Simulation summary

## vapor-phase elimination of atomic Cl from AsClBr to give AsBr
r2SCAN-D4//ωB97X-D3(BJ) results
remark: not checked against measurements
bond dissociation energy at 0 K: 3.21 eV

## otherwise hydrogen-terminated 4H-SiC(11-20) surface, band of the C-Si stretch of SiH3 bonded to C (mixed with the motion of the slab's own bonds; one mode per cell) at the reacting site after the step SiH4(g) → SiH3* + H* (at two bonded surface atoms (bare Si and bare C)), 1.1 nm² per periodic cell
GGA-PBEsol results
remark: the product may have lower forms
mean length of the stretching bonds: 1.905 Å

## amorphous SiO2 with 4.1 OH per 100 Å² of surface, reaction O-H* + HfCp(NMe2)3 → O-Hf(C5H5)(NMe2)2* + HNMe2 (HfCp(NMe2)3 = (cyclopentadienyl)tris(dimethylamido)hafnium) at a full inhibitor layer of butyltrihydroxysilane (bound by Si(nBu)(OH)3 + H* → SiC4H11O2* + H2O; 2.8 per nm²), less one molecule per cell,, in-plane cell area 1.45 nm²
r2SCAN+rVV10 results
remark: one patch of a glass that a learned potential made; the slab has a lower form
Bader charge of the reacting O atom at the transition state: -1.59 e
Bader charge of the reacting H atom at the transition state: 0.47 e
Bader charge of the reacting Hf atom at the transition state: 2.38 e
Bader charge of the reacting N atom at the transition state: -1.19 e

## tetragonal In4 Sr1 (No. 139), cell and coordinates from the r²SCAN meta-GGA
r2SCAN meta-GGA results
product ρλ of resistivity and mean free path (constant mean free path, along a): 22.6 ×10⁻¹⁶ Ω m²
product ρλ of resistivity and mean free path (constant mean free path, along c): 64.8 ×10⁻¹⁶ Ω m²
product ρλ of resistivity and mean free path (constant mean free path, from the conductivity's mean over directions): 28.9 ×10⁻¹⁶ Ω m²

## the gas-phase dissociation Ga(O2CH)2⁻ (rearranged) → Ga(O2CH)⁻ (rearranged) + O2CH
ωB97M-V//ωB97X-D3(BJ) results
remark: not checked against measurements
dissociation energy at 0 K: 4.95 eV

## H:Si0.5Ge0.5(100)-2×1 with both atoms of every dimer singly H-terminated, band of the bend of GeH bonded to Ge and two Si (mixed with the bend of GeH bonded to three Si; 2 modes per cell) at the reacting site before the step Si-H* + MoO2Cl2 → Si-MoO2Cl* + HCl, 1.2 nm² per periodic cell
r2SCAN+rVV10 results
remark: not checked against measurements; this method's intensities are noisy on Si and Ge, and weak ones by twofold or more; one random arrangement of the alloy
infrared intensity (per cell, field normal to the surface): 0.0 km/mol

## AlN (P63mc), ordered alloy with Be on 1 of 8 Al sites, wurtzite structure, neutral Al7BeN8 cell of symmetry P3m1
RPBE results
mean lattice constant a (of the host's cell): 3.126 Å
mean lattice constant c (of the host's cell): 4.974 Å

## NH2/NH-terminated amorphous Si3N4 (4.3 NH2/nm², 4.3 NH/nm²), reaction Ru(tmm)(CO)3 → Ru(tmm)(CO)2* + CO (Ru(tmm)(CO)3 = tricarbonyl(trimethylenemethane)ruthenium) at a full inhibitor layer of acetylacetone (enol) (bound by Hacac + NH2* → C5H7O2* + NH3; 3.4 per nm²), less one molecule per cell,, 1.16 nm² periodic slab, gas held at 10 Pa
transition-state theory on ωB97M-V//r2SCAN+rVV10 results
remark: not checked against measurements; from a constrained structure, not a true saddle; its edge-sharing tetrahedra may be unusually reactive; one patch of a glass that a learned potential made; the slab has a lower form; with estimated vibrations
log10 of the rate constant of the reaction from the adsorbed state in s⁻¹ (250 °C): -2.6

## rock-salt MgO with 1 Be for Mg in 16 formula units, (111) film at -1% biaxial strain, space group Cm, pseudocubic axes a ≤ b ≤ c, single domain at 0 K and fixed strain
GGA-PBEsol results
remark: not checked against measurements; r2SCAN+rVV10 missed a lab check of how strain shifts anatase's soft mode; r2SCAN+rVV10 misses the rise in permittivity seen in real (Be,Mg)O films
polarization induced by 1 MV/cm (normal to the film, in the softer sense): 0.87 μC/cm²
energy density stored at 1 MV/cm (normal to the film, in the softer sense): 0.44 J/cm³

## an extra Zn atom in hydrogenated amorphous silicon carbonitride (SiCN:H) with 21% H, charge 0, mean over cells' lowest sites
r2SCAN+rVV10 on r2SCAN geometries results
remark: not checked against measurements; the glass is a bond-switching model; the guest binds to a flaw of the glass in some cells
solution energy (against bulk Zn): -0.31 eV
solution energy (against a free Zn atom): -2.00 eV

## β-gallium oxide, (H_i + V_O) complex, 3-coordinate O site, mean O–Ga bond length 1.91 Å, spin-only moments 1 μB (charge +2) and 0 μB (charge +1), charge +2 in a higher-lying local minimum
HISS results
remark: one charge is never the lowest (negative U); the pair isn't bound at some charges; such barriers missed their lab check, and real ones can be far lower
classical capture barrier from the configuration-coordinate curves (electron capture at charge +2): 1.53 eV

## As substituting for one Cu atom at a depth of 4.1 Å in Cu(111)
rev-vdW-DF2 results
height of As above the clean surface's top atoms: -4.13 Å
displacement of As from the lattice site: 0.02 Å
distance from As to the nearest Cu: 2.58 Å
Bader charge of As: -0.24 e
largest displacement of a host atom: 0.05 Å

## layer of adsorbed CH3 on Si-terminated TiSi(210) (lattice parameters b < c < a), slab cell with a surface area of 0.97 nm²
rev-vdW-DF2 results
remark: a forced packing, past saturation
work function (13.3 per nm²): 3.80 eV
mean Bader charge per adsorbate (13.3 per nm²): -0.58 e

## interstitial H in amorphous InGaZnO4 of low density (5.53 g/cm³), mean over sites
DD-PBE0 results
remark: a learned potential made the glass; not checked against measurements; in r2SCAN it would probably ionise first at some sites
lowest single-hop barrier (charge -1, H moves among the metals): 0.93 eV

## wz-AlN with a cation-site Y concentration of 50%, stress-free, Al24Y24N48 SQS supercell, one configuration, monodomain
DFT-LDA results
remark: not checked against measurements
elastic constant C11: 212 GPa
elastic constant C12: 136 GPa
elastic constant C13: 118 GPa
elastic constant C33: 169 GPa
elastic constant C44: 76 GPa

## gas-phase dissociation GeMe2(CF3) → GeMe2 + CF3
PBE0-D3(BJ)//ωB97X-D3(BJ) results
remark: not checked against measurements; a structure keeps a stray imaginary mode
bond dissociation energy at 0 K: 2.10 eV